Calculated properties

We ran rev-vdW-DF2 with spin-orbit coupling on a parallel bilayer of WGe2N4 in AbBcBbA BcCaCcB stacking (sites lettered from the bottom, anions in capitals) (remark: not checked against measurements) and found that its mean on-site electrostatic potential of the top layer with respect to that of the bottom layer is 107.5 mV.
When the aqueous conversion of [VO(C6H5O7)(OH)(H2O)]⁻ (distorted octahedral, singlet, ligand bound by 1 alcohol O and 2 carboxyl O, protonated at carboxyl O) to [VO2(C6H6O7)(H2O)]⁻ (trigonal bipyramidal, singlet, ligand bound by 1 alcohol O and 1 carboxyl O, protonated at carboxyl O ×2) (balanced by liquid water; ligand, in any protonation state: citrate) is calculated with r²SCAN-D4/SMD//B3LYP-D4 with no outer waters (remark: not checked against measurements), the standard Gibbs free energy change at 25 °C is 7.4 kJ mol⁻¹.
When the gas-phase oxidative addition MoHCp(CO)2 + CH4 → MoH2(CH3)Cp(CO)2 is calculated with ωB97X-D3(BJ) (remark: the path may end in a higher isomer of the product), the charge on the molybdenum centre in the product by Hirshfeld partitioning is 0.38 e.
When a S–Ti defect pair (S_N–Ti_Al) in aluminum nitride (charge +1, spin 1/2, about Cs symmetry, nucleus: Ti with 4 N at 1.91 to 2.38 Å and 1 S at 2.36 Å, part of the defect and with the most spin) is calculated with PBEsol on HSE06 geometries, the net unpaired spin inside the atomic Voronoi polyhedron is 0.745 electrons.
We ran RPBE on r²SCAN geometries on one impact of a neutral 25 eV Br atom on fluorinated m-HfO₂(-111) (18.3 F/nm²) (incident along the surface normal, on a trajectory passing 1.14 Å from the F atom 1.0 Å above the top and 1.30 Å from the Hf atom 0.5 Å below the top, substrate at 0 K) (remark: not checked against measurements; one trajectory, not a mean; too near zero to tell its sign) and found that its ΔE from the pre-impact slab and free projectile to the relaxed slab and everything that left it, at rest is -0.18 eV.
When the gas-phase oxidative addition Pt(acac)2 + CH3CH2I → Pt(C2H5)(acac)2I (acac: acetylacetonate) is calculated with ωB97M-V//ωB97X-D3(BJ) (remark: this method missed its lab check on activation energies; backside and radical paths weren't searched), the enthalpy of activation at 298 K (singlet pathway, from separated reactants) is 173.8 kJ mol⁻¹.
We ran DFT-r2SCAN on a Be–F defect pair (Be_Si–Fᵢ) in 4H-silicon carbide in P6₃mc (4H polytype, charge -1, C1 symmetry, local vibrational mode: the 5th highest of 5, mainly a stretch of C-Be, in a phonon gap) (remark: its lab check passed, but had no case like this) and found that its Δν_harm (¹²C→¹³C, one C at 1.87 Å from defect Be) is -16.3 cm^-1.
We ran DFT-PBEsol on Sr-doped polar orthorhombic Hf₀.₅Zr₀.₅O₂ (Pca2₁) with Sr on 6.25% of cation sites and charge-compensating vacancies on 3.12% of O sites ((111) film, -2% biaxial strain, Hf₁₅Zr₁₅Sr₂O₆₂ SQS cell, homogeneous polarization switching via Pbcm with O crossing the cation planes) (remark: not checked against measurements) and found that its polarization switching barrier is 121.2 meV per formula unit, its energy of the switched state referenced to the as-built state, dopants staying on the same sites is 2.7 meV per formula unit and its ferroelectric polarization Ps along c, half of the total reversal 2P_s is 63.0 μC cm⁻².
We ran r²SCAN-D4//ωB97X-D3(BJ) on the RC of RuH₂(PF₃)₃ + N₂O -> RuH₂(O)(PF₃)₃ + N₂ (gas-phase oxygen transfer) (singlet state) (remark: not checked against measurements) and found that its enthalpy minus the summed enthalpies of the isolated reactants, all at 298 K is -82.6 kJ mol⁻¹.
When a P–H defect pair (P_Si–Hᵢ) in zircon-type ZrSiO₄ (charge -1, spin 1/2, about C1 symmetry, nucleus: O with 1 Si at 1.61 Å and 2 Zr at 2.19 to 2.23 Å, 2.23 Å from the atom with the most spin) is calculated with PBEsol on HSE06 geometries (remark: this charge is never the stable one; the sign means little, as η is near 1), the CQ(¹⁷O) is -2.49 MHz.
We ran transition-state theory on PBEsol on an isolated Co adatom on Ru(0001) whose top layer contains Sb at a fraction of 1/4 (remark: not checked against measurements; the added element's arrangement is assumed; the prefactor is assumed, and may be tenfold off) and found that its rate per path of the adatom exchange mechanism with a surface-layer atom at 25 °C is 0.0013 s⁻¹, its rate per path of the adatom exchange mechanism with a surface-layer atom at 100 °C is 1.6 s⁻¹, its rate per path of the adatom exchange mechanism with a surface-layer atom at 250 °C is 5000 s⁻¹ and its rate per path of the adatom exchange mechanism with a surface-layer atom at 400 °C is 440000 s⁻¹.
When an O atom (bonded to 2 In and 2 Zn; 3.10 Å from the defect) at an O vacancy (charge +2; the missing O was bonded to 2 In and 2 Zn; nearest metals Zn at 2.1 Å, Zn at 2.3 Å, In at 2.4 Å, In at 2.4 Å and Zn at 2.8 Å) in a-InZnO (In:Zn = 1:2) is calculated with LAK on r²SCAN geometries (remark: such values missed their lab check; a learned potential made the glass; includes a lasting rearrangement of the glass), the nuclear quadrupole coupling constant C_Q of ¹⁷O is -3.16 MHz.
When an H atom (neighbours In at 1.96 Å (which has 5 O), In at 1.96 Å (5 O); nearest O at 2.57 and 2.61 Å) at interstitial H (charge -1; as H on metal; nearest metals In at 2.0 Å, In at 2.0 Å, Zn at 2.6 Å, Zn at 3.0 Å and Ga at 3.2 Å) in amorphous 5:1:3 indium-gallium-zinc oxide is calculated with DFT-r2SCAN (remark: such values missed their lab check, which had only other elements; a learned potential made the glass; usually not the lowest form at this charge), the ²H quadrupolar coupling constant (C_Q) is 0.049 MHz and the electric field gradient asymmetry parameter is 0.26.
We ran RPBE on boundary diffusion of Cl in fcc Ag along the Σ11 (113)[1-10] symmetric tilt boundary (remark: the same calculation in r2SCAN missed its lab check) and found that its Q = E_f + Em along [1-10] (E_f = 0 if no defect must form) is 0.70 eV, its Q = E_f + Em along [33-2] (E_f = 0 if no defect must form) is 0.94 eV, its change in diffusion activation energy from bulk to boundary (direction of lowest activation energy) is -0.21 eV and its lowest grain-boundary diffusion activation energy relative to bulk, including the segregation energy is -0.40 eV.
We ran r²SCAN with a full core hole on an O atom (neighbours Ga at 1.90 Å (which has 4 O), Zn at 2.06 Å (4 O), In at 2.10 Å (4 O), In at 2.29 Å (5 O); 2.2 Å from the defect) at an O vacancy (charge +2; the missing O was bonded to 2 In, 1 Ga and 1 Zn; nearest metals In at 2.1 Å, Zn at 2.3 Å, Ga at 2.5 Å, In at 2.7 Å and In at 3.4 Å) in amorphous 4:2:3 indium-gallium-zinc oxide (remark: such values missed their lab check; a learned potential made the glass) and found that its O K-edge absorption onset shift relative to the same atom without the defect is 0.25 eV and its E_centroid(with defect) − E_centroid(without defect) for the same atom's O K-edge absorption is 0.01 eV.
We ran HSE06 ΔSCF on an O atom (bonded to 4 La at 2.37 to 2.52 Å; 2.7 Å from the defect's centre; 3.1 Å into the amorphous La2O3 from the interface) at an O vacancy (charge +1; spin moment 1 μB; 3.5 Å into the amorphous La2O3 from the interface) in a stack of amorphous La₂O₃ film on amorphous HfO₂ (remark: atoms' shifts narrowly missed their lab check; one small model of the interface; the mean of any spin-split line) and found that its O 1s CLS vs. mean BE inside defect-free a-La₂O₃ is 0.27 eV.
We ran HSE06 on r²SCAN geometries on an O atom (bonded to 3 Ga; 3.37 Å from the defect) at interstitial H (charge +1; as a hydroxyl; nearest metals Zn at 2.5 Å, Ga at 2.5 Å, Ga at 2.5 Å, Ga at 2.6 Å and Zn at 2.8 Å) in a-GaZnO (Ga:Zn = 1:1) (remark: such values missed their lab check; a learned potential made the glass; includes a lasting rearrangement of the glass) and found that its nuclear quadrupole coupling constant C_Q of ¹⁷O is 6.43 MHz.
When a Ga atom (neighbours O at 1.86, 1.86, 1.88, 2.09 and 2.14 Å; nearest metal Ga at 3.22 Å; 6.81 Å from the defect) at an O vacancy holding one H (charge 0; as H on metal; the missing O was bonded to 1 In and 2 Ga; nearest metals Ga at 1.7 Å, Ga at 1.7 Å, Zn at 2.9 Å, In at 3.4 Å and Zn at 3.5 Å) in amorphous InGaZnO₄ quenched at 270 K/ps is calculated with HSE06 on r²SCAN geometries (remark: a learned potential made the glass; this form is never the stable one in HSE06), the l = 0 component of the spin population in the atom's PAW augmentation sphere is 0.003 electrons, the spin-up minus spin-down p occupancy of the atom's PAW sphere is 0.003 electrons and the d-orbital spin population in the atom's PAW sphere is 0.001 electrons.
We ran optB88-vdW//rev-vdW-DF2 on the reaction cyclo[CH2CH2CHCHCH]* → CpH* + H* on Al/Cu-terminated η2-CuAl(001) (axes b < c < a) (remark: not checked against measurements) and found that its reaction energy at infinite separation of the adsorbed species is 0.15 eV.
We ran PBEsol ΔSCF on r²SCAN+rVV10 geometries on an Al atom (in CH3AlCl; bonded to C and Cl, and to 2 O of the surface) of reacted AlMe2Cl (split into CH3AlCl (on Ga and O) and CH3 (on Ga)) on clean β-Ga₂O₃(010) slab (surface concentration Γ = 0.73 nm⁻²) (remark: its lab check passed, but had no case like this; the surface is metastable, as it has a lower form; its calibration, in a metal, may not carry over; other products may be lower) and found that its Al 2p3/2 core ionization energy (relative to the vacuum level of the surface with no adsorbate, calibrated using one experimental peak) is 79.87 eV.
We ran HSE06-D3(BJ)//r²SCAN+rVV10 on the reaction Zr* + F* + HI(g) → ZrI* + HF(g) at a top Zr atom (originally bonded to 6 F) on amorphous ZrF4 (1.39 nm² cell) (remark: not checked against measurements; one site of one small amorphous model) and found that its ligand-uptake reaction energy is 0.24 eV.
When gaseous Mg(tBu)Cl (name: (tert-butyl)chloromagnesium) is calculated with G0W0@ωB97X-D3(BJ)//ωB97X-D3(BJ), the EB of occupied level 1 (numbered from the HOMO, degenerate levels grouped) is 8.6 eV.
We ran ωB97M-V without VV10//ωB97X-D3(BJ) on gaseous P(NHMe)3 (name: tris(methylamino)phosphine) and found that its magnitude of the dipole moment is 1.34 D.
When Si–Si bond cleavage in the silicon cluster model SiH₃-SiH₃ by NH₂O⁻ in aqueous solution (with 3 extra explicit water molecules and 1 M etchant, via an associative route) is calculated with r²SCAN-D4/SMD//B3LYP-D4 (remark: this method missed its lab check; in ωB97M-V/SMD it lies below a neighboring minimum, so is no barrier from that side; the vibrations don't confirm a saddle), the Gibbs energy of the second transition state relative to the separated reactants (Si-O forms and Si-Si breaks, 25 °C) is 52.1 kJ/mol.
We ran HSE06 on r²SCAN+rVV10 geometries on wurtzite Zn0.67Mg0.33O with Se on 4.17% of the anion sites (stress-free, one quasi-random Zn32Mg16O46Se2 cell, uniform polarization reversal through the layered hexagonal structure) and found that its theoretical Eg (at the transition state) is 2.62 eV.
We ran r²SCAN-D4//ωB97X-D3(BJ) on the gas-phase protolysis Pt(CH3)CpF2 + HF → PtCpF3 + CH4 (remark: the same calculation in ωB97M-V missed its lab check on transition metals' reaction enthalpies) and found that its ΔH_rxn at 298 K is 42.9 kJ mol⁻¹.
When the reaction Ti-O + HCl → Ti-Cl + H-O of one molecule with one Ti-O bond in a-TiO₂ (for one representative 1.92 Å Ti–O bond, attacked Ti coordinated by 6 O, leaving O by 3 Ti, at 102° and 160° to the breaking bond) is calculated with r²SCAN+rVV10 (remark: this method missed its lab check on reaction energies; a learned potential made the glass; other bonds change too; the search is unsure in glasses with a metal; the molecule splits at another bond first; the attacked bond doesn't fully break), the reaction Gibbs energy at 25 °C and 1 bar partial pressure of each gas is 1.77 eV, the reaction Gibbs energy at 400 °C and 1 bar partial pressure of each gas is 2.40 eV and the reaction Gibbs energy at 900 °C and 1 bar partial pressure of each gas is 3.21 eV.
When H_O (one H on an O site) in amorphous Ga-Sn-Zn oxide with Ga:Sn:Zn = 1:2:4 (total charge +1, r(H–Zn)₁ = 1.73 Å, r(H–Zn)₂ = 1.74 Å, r(H···O) = 2.67 Å to the nearest O) is calculated with DFT-r2SCAN (remark: a learned potential made the glass; this method's wavenumbers just missed their lab check), the highest harmonic vibrational frequency of H is 1230 cm^-1 and the QB(H) is -0.45 e.
We ran r²SCAN+rVV10 on the reaction Si-O + CH3OH → Si-OCH3 + H-O of one molecule with one Si-O bond in a-HfSiO₄ (attack at Si with 4 O nearest neighbors, breaking a typical 1.66 Å bond to O, which has 1 Si and 2 Hf neighbors and bond angles of 100° and 101° with that bond) (remark: not checked against measurements; a learned potential made the glass; other bonds change too; the search is unsure in glasses with a metal) and found that its initial-state energy (molecule next to the bond) referenced to the free gas and the bare glass is -0.50 eV.
When substitutional silver on an ruthenium site in a-Ru₅₀Ti₅₀ (averaged over the different sites) is calculated with DFT-r2SCAN (remark: not checked against measurements; a learned potential made the glass), the substitution energy with bulk Ag and bulk Ru as reference states is 1.20 eV.
We ran HISS on a threefold-coordinated Si atom (C_3≡Si•) near the interface of SiO₂ on polar 4H-SiC faces (0.8 Å into the 4H-SiC from interface 1, the Si face, (0001), of 4H-SiC against SiO2, total charge 0, reaction: Si• + H2S → Si-SH + H) (remark: one path at one site in one model; more than one step, with one saddle converged; not checked against measurements) and found that its forward barrier height is 1.70 eV and its reverse energy barrier is 0.11 eV.
When one impact of a neutral 25 eV Ne atom on clean β-Si₃N₄ (0001) surface after reconstruction (normal incidence, aimed 0.1 Å from the highest Si atom, along a line passing 0.10 Å from Si 0.6 Å below the top and 1.66 Å from N at the top, slab at 0 K, depths measured down from the host's highest atom, negative above it) is calculated with r²SCAN molecular dynamics (remark: one trajectory, not a mean), the depth of the projectile at t = 35.7 fs is -1.09 Å, the depth of the projectile at t = 45.1 fs is -1.67 Å and the depth of the projectile at t = 54.4 fs is -2.26 Å.